{"formula": "intermetallic Ni2Al3", "sg": "P-3m1", "case": "I at an interstitial site, I kicks out one Al and occupies its site, I2 partial pressure of 1 bar, neglecting compound formation", "xc": "r²SCAN+rVV10 on rescaled r²SCAN geometries", "remark": "not checked against measurements; the lowest interstitial has a host atom off its site, which may take a high barrier to reach; in the undisturbed crystal it would dissolve less, bind to vacancies much more strongly and perhaps move faster", "base-10 logarithm of the solid solubility of iodine at 100 °C in atoms per matrix atom": -60.7, "base-10 logarithm of the solid solubility of iodine at 400 °C in atoms per matrix atom": -35.6, "base-10 logarithm of the solid solubility of iodine at 800 °C in atoms per matrix atom": -23.9}
{"formula": "Pt", "sg": "Fm-3m", "case": "I at an interstitial site, p(HI) = p(H2) = 1 bar, assuming no compound formation", "xc": "r²SCAN+rVV10 on rescaled r²SCAN geometries", "remark": "not checked against measurements; run without spin, though r2SCAN would give the crystal moments; the small cell strains the interstitial, raising its energy", "base-10 logarithm of the solid solubility of iodine at 100 °C in atoms per matrix atom": -107.4, "base-10 logarithm of the solid solubility of iodine at 400 °C in atoms per matrix atom": -61.6, "base-10 logarithm of the solid solubility of iodine at 800 °C in atoms per matrix atom": -40.3}
{"formula": "TiC (titanium carbide)", "sg": "Fm-3m", "case": "I at an interstitial site, I kicks out one C and occupies its site, HI and H2 partial pressures of 1 bar each, neglecting compound formation", "xc": "r2SCAN", "remark": "not checked against measurements; the small cell strains the interstitial, raising its energy", "base-10 logarithm of the solid solubility of iodine at 100 °C in atoms per matrix atom": -138.3, "base-10 logarithm of the solid solubility of iodine at 400 °C in atoms per matrix atom": -78.8, "base-10 logarithm of the solid solubility of iodine at 800 °C in atoms per matrix atom": -51.2}
{"formula": "CoSi (cobalt silicide)", "sg": "P213", "case": "I at an interstitial site, I kicks out one Si and occupies its site, HI and H2 partial pressures of 1 bar each, neglecting compound formation", "xc": "r²SCAN+rVV10 on rescaled r²SCAN geometries", "remark": "not checked against measurements; the small cell strains the interstitial, raising its energy", "base-10 logarithm of the solid solubility of iodine at 100 °C in atoms per matrix atom": -170.9, "base-10 logarithm of the solid solubility of iodine at 400 °C in atoms per matrix atom": -97.2, "base-10 logarithm of the solid solubility of iodine at 800 °C in atoms per matrix atom": -62.9}
{"formula": "TiSi2 (titanium silicide)", "sg": "Fddd", "case": "I at an interstitial site, I kicks out one Si and occupies its site, I2 partial pressure of 1 bar, neglecting compound formation", "xc": "r2SCAN", "remark": "not checked against measurements; the small cell strains the interstitial, raising its energy", "base-10 logarithm of the solid solubility of iodine at 100 °C in atoms per matrix atom": -70.9, "base-10 logarithm of the solid solubility of iodine at 400 °C in atoms per matrix atom": -41.6, "base-10 logarithm of the solid solubility of iodine at 800 °C in atoms per matrix atom": -28.0}